{"formula": "monoclinic Al3PSe3", "sg": "No. 6", "xc": "r²SCAN", "clamped-ion permittivity ε∞ computed with the r2SCAN functional": 5.94}